DFT results

Crystal & Space group & System & Method & Remark & Result \\
\hline
gas-phase dissociative electron attachment e⁻ + ZnH(NHtBu) → ZnH + NHtBu⁻ & - & - & r2SCAN-D4//ωB97X-D3(BJ) & not checked against measurements & thermochemical threshold energy at 0 K 2.54 eV \\
In-Ga-O in the amorphous phase (In:Ga at. ratio 1:1) & - & O atom (bonded to 2 In and 2 Ga; 2.73 Å from the defect) at an O vacancy holding one H (charge +1; as H on metal; the missing O was bonded to 1 In and 2 Ga; nearest metals Ga at 1.8 Å, Ga at 2.2 Å, In at 2.5 Å, Ga at 2.8 Å and In at 3.6 Å) & r2SCAN & not checked against measurements; a learned potential made the glass; without the cell's charged background, about 0.2 eV higher per unit of positive charge; with the core hole its sign may differ & initial-state O 1s binding-energy shift (relative to its element's mean in the defect-free film) 0.15 eV; initial-state O 1s binding-energy shift (relative to the same atom without the defect) 0.04 eV \\
a-Si$_{3}$N$_{4}$ with 4.3 NH$_{2}$/nm² and 4.3 NH/nm² & - & reaction N-H* + Si(nPr)(OMe)3 → N-Si(nPr)(OMe)2* + MeOH (Si(nPr)(OMe)3 = trimethoxy(propyl)silane), 1.16 nm² cell, gas at 10 Pa & transition-state theory on r2SCAN+rVV10 & not checked against measurements; its edge-sharing tetrahedra may be unusually reactive; one patch of a glass that a learned potential made; the slab has a lower form & Arrhenius activation energy of desorption of the gaseous product (250 °C) 0.42 eV; log10 of the prefactor of desorption of the gaseous product in s⁻¹ (250 °C) 15.5; log10 of the rate constant of desorption of the gaseous product in s⁻¹ (250 °C) 11.4 \\
free-standing (100) slab of antipolar orthorhombic (Pbca) HfO$_{2}$ with 6 cation layers & - & indexed on a 10.0 × 5.2 × 5.0 Å cell, with 4 H2O taken up on each face per 26 Å² cell & one-shot HSE06 on r2SCAN+rVV10 orbitals and geometries & not checked against measurements; some molecules are loosely bound and turn easily; sensitive to the arrangement of H; the k-mesh can miss a band edge & electron affinity (from the bulk band edge, mean of both faces) 2.52 eV \\
C54-TiSi$_{2}$ & - & r2SCAN structure, axes a < b < c & r2SCAN + Boltzmann transport with a constant mean free path & not checked against measurements & transverse orbital magnetoresistance Δρ/ρ (averaged over three axes, with field times mean free path at 100 T nm) 0.57 %; transverse orbital magnetoresistance Δρ/ρ (averaged over three axes, with field times mean free path at 1000 T nm) 24 %; longitudinal orbital magnetoresistance Δρ/ρ (averaged over three axes, with field times mean free path at 100 T nm) 0.27 %; longitudinal orbital magnetoresistance Δρ/ρ (averaged over three axes, with field times mean free path at 1000 T nm) 10 % \\
polar orthorhombic (Pca21) HfO$_{2}$ with Y on 6.25% of the cation sites and compensating vacancies on 1.56% of the O sites & - & (111) film at +2% biaxial strain, one quasi-random Hf30Y2O63 cell, single domain, axis 1 the long one and 3 along the polarization as counted from fluorite & r2SCAN+rVV10 & not checked against measurements & piezoelectric constant e33 -1.38 C/m²; piezoelectric constant e31 -2.34 C/m²; piezoelectric constant e32 -1.70 C/m²; piezoelectric constant e15 -0.38 C/m²; piezoelectric constant e24 0.62 C/m² \\
amorphous SiO2 with 4.1 Si-CH3 per nm² & - & C atom (bonded to 3 H and Al; one of 3 alike) of intact adsorbed AlMe3, coverage 0.69 per nm² & HSE06 ΔSCF on r2SCAN+rVV10 geometries & its lab check passed, but had no case like this; one small patch, and a learned potential made the glass; at best metastable, as a reacted form is lower & core-level C 1s binding energy (from the vacuum level of the adsorbate-free surface, calibrated to one measured line) 287.63 eV \\
aqueous-phase ligand substitution [Sr(H$_{2}$O)$_{9}$]²⁺ + C$_{5}$H$_{7}$O$_{2}$⁻ → [Sr(C$_{5}$H$_{7}$O$_{2}$)(H$_{2}$O)$_{6}$]⁺ + 3 H$_{2}$O & - & ligand, in any protonation state: acetylacetonate & LC-ωPBE-D3(BJ)/SMD//B3LYP-D4 with no outer waters & the same calculation in ωB97M-V/SMD missed its lab check; the method's mean absolute error on like measurements is 8.8 log units & log10 of the binding constant at 25 °C 8.9 \\
isolated neutral Rb–Sn atom pair & - & lowest electronic state found, head-on collision, by centre-of-mass energy & scalar-relativistic CCSD(T) & not checked against measurements & distance of closest approach (at 1000 eV) 0.688 Å; distance of closest approach (at 3000 eV) 0.4827 Å \\
cubic Au & Fm-3m, cubic & Sb_Au at the ISF on the (111) plane, relative to its site in the bulk & r2SCAN (VASP) & not checked against measurements & site energy (1.2 Å from the fault's middle, in hexagonal stacking) -0.107 eV; site energy (3.6 Å from the fault's middle, in cubic stacking) -0.053 eV; site energy (6.0 Å from the fault's middle, in cubic stacking) -0.014 eV; site energy (10.7 Å from the fault's middle, in cubic stacking) 0.000 eV \\
gas-phase ligand exchange Ir(acac)(CO)2 + Al(CH3)2Cl → IrCl(CO)2 + Al(acac)(CH3)2 & - & acac: acetylacetonate & PW6B95-D3(BJ)//ωB97X-D3(BJ) & not checked against measurements & reaction enthalpy at 298 K -12.0 kJ/mol \\
ethylenediamine adsorbed on bare Cu(111) & - & coverage 1.14 per nm², intact & rev-vdW-DF2 & the same calculation in r2SCAN+rVV10 missed its lab check & adsorption energy (negative if bound) -1.19 eV \\
lithium ad-atom on a single freestanding sheet of 2H-phase WS$_{2}$ & - & - & rev-vdW-DF2 & depends on the cell's size; not checked against measurements & formation energy when neutral (from bcc Li) 0.11 eV \\
low-density a-InGaZnO$_{4}$ (ρ = 5.53 g/cm³) & - & O vacancy (charge +1; the missing O was bonded to 2 In and 1 Ga; nearest metals Ga at 1.8 Å, In at 2.4 Å, In at 3.0 Å, Zn at 3.1 Å and In at 3.4 Å) & LAK on r2SCAN geometries & not checked against measurements; a learned potential made the glass; it may ionize in a larger cell; this form is never the stable one in HSE06 & standard deviation of the whole ESR pattern from In, Ga and H hyperfine splittings 101.7 mT; standard deviation of the whole ESR pattern from In, Ga and H hyperfine splittings (without the nucleus that adds most) 29.6 mT; participation ratio of the spin (as a share of a cell of about 170 atoms) 0.034 \\
freestanding (111)-oriented monoclinic ZrO$_{2}$ (P21/c) thin film with a thickness of 5 cation layers & - & with 4 × (O replaced by NH) on each face per 49 Å² cell & PBEsol on r2SCAN+rVV10 geometries & not checked against measurements; sensitive to the arrangement of H & magnitude of the difference between its faces' vacuum levels 0.00 eV \\
In-Ga-O in the amorphous phase (In:Ga at. ratio 3:1) & - & In atom (neighbours O at 2.07, 2.12, 2.17, 2.27 and 2.30 Å; nearest metal Ga at 3.10 Å; 4.79 Å from the defect) at an O vacancy (charge +1; the missing O was bonded to 2 In and 1 Ga; nearest metals Ga at 1.8 Å, In at 2.5 Å, In at 2.6 Å, Ga at 2.9 Å and In at 3.6 Å) & HSE06 on r2SCAN geometries & a learned potential made the glass; it may ionize in a larger cell; this form is never the stable one in HSE06 & net s spin on the atom (in its PAW sphere) 0.002 electrons; net p spin on the atom (in its PAW sphere) 0.001 electrons; net d spin on the atom (in its PAW sphere) 0.001 electrons \\